Simulation summary

stannite-type Cu2MnSnSe4 by r²SCAN → density of states within about 0.2 eV of the Fermi level 0.044 states/eV per atom, spin polarisation near the Fermi level 59.33 %, largest spin moment on one atom 4.399 μB
cubic Rb2PdCuF6 (Fm-3m) by BLYP → density of states within about 0.2 eV of the Fermi level 0.377 states/eV per atom, largest spin moment on one atom 0.000 μB
trigonal NbWSe2Te2 (P3m1) by rVV10 → density of states within about 0.2 eV of the Fermi level 0.579 states/eV per atom, shear modulus (Hill average) 21.23 GPa, Young's modulus (Hill average) 54.65 GPa, elastic constant C11 123.0 GPa, elastic constant C12 33.75 GPa, elastic constant C13 13.82 GPa
tetragonal ZrCuSi2 (P4/nmm) by r²SCAN → density of states within about 0.2 eV of the Fermi level 0.390 states/eV per atom
tetragonal WMo2Re (P4/mmm) by GGA-PBEsol (remark: doubtful) → density of states within about 0.2 eV of the Fermi level 0.863 states/eV per atom, mean Fermi velocity 4.325 10⁵ m/s
CaPdAl6 (P4/mmm), -1.6% biaxial strain in the (001) plane by SG4 → density of states within about 0.2 eV of the Fermi level 0.303 states/eV per atom, mean in-plane stress, positive in tension -1.615 GPa
monoclinic Zr2P2O (C2/m), -3% (100) biaxial strain, out-of-plane dimension fixed by GGA-PBEsol → density of states within about 0.2 eV of the Fermi level 0.186 states/eV per atom, energy relative to the unstrained cell 28.25 meV/atom, mean in-plane stress, positive in tension -8.803 GPa
hexagonal LaNi3Cu2 (P6/mmm) by r²SCAN → density of states within about 0.2 eV of the Fermi level 0.550 states/eV per atom
rhombohedral Sn2Si7C (R3m), (0001) biaxial strain, ε = -0.75% by HSE → density of states within about 0.2 eV of the Fermi level 0.065 states/eV per atom, energy relative to the unstrained cell 1.539 meV/atom, mean in-plane stress, positive in tension -1.572 GPa
tetragonal MgPtSi (P4/nmm), same cell size and shape as MgNiSi by r²SCAN → density of states within about 0.2 eV of the Fermi level 0.356 states/eV per atom
tetragonal Ti2Ru3PtAl2 (P4/mmm) by HSE12s+SOC → density of states within about 0.2 eV of the Fermi level 0.152 states/eV per atom
orthorhombic ordered Hf0.75Ti0.25N (Pmm2) by WC → density of states within about 0.2 eV of the Fermi level 0.296 states/eV per atom